Calculated properties

Task: estimate the HSE06 hybrid DFT result for an O vacancy near the interface of monoclinic HfO2(001) on amorphous SiO2 (5.9 Å into the monoclinic HfO2 from interface 1, at a site bonded to 3 Hf) (remark: one site in one model; this method missed its lab check).
Answer: ε_opt(0→-1) above the m-HfO2 VBM 6.09 eV, relaxation energy after the vertical transition from charge 0 to -1 0.67 eV, ε_opt(-1→0) above the m-HfO2 VBM 4.60 eV, relaxation energy after the vertical transition from charge -1 to 0 0.83 eV and configuration-coordinate difference ΔQ between the 0 and -1 charge states 2.5 amu^½ Å